Calculated properties

[r²SCAN on r²SCAN+rVV10 geometries] (2×2)-O_fcc/Ir(111) at θ_O = 0.25, surface Ir atom (bonded to 9 Ir, and to N of the adsorbate; 1.2 Å below the adsorbate-free surface's top heavy atom) beside adsorbed atomic N, coverage 0.98 per nm²: Bader effective charge of iridium in the ground state = 0.20 e, Bader charge on Ir in the core-hole state, including the charge of the hole = 0.04 e